DFT results

compound, space group, system, theory, remark, result
MnZn5O6, Cm, -, PBE, not the ground state, DOS within ~0.4 eV of E_F 0.061 states/eV per atom; spin polarization ratio near the Fermi energy 69.42 %; largest on-site spin moment 3.835 μ_B
monoclinic ordered WGe₀.₅Si₁.₅, #6, "+3% [001] uniaxial strain, lateral dimensions fixed", r2SCAN, -, DOS within ~0.4 eV of E_F 0.132 states/eV per atom; energy difference ΔE with respect to the unstrained lattice 17.16 meV/atom; longitudinal stress in uniaxial tension (+) or compression (−) 12.77 GPa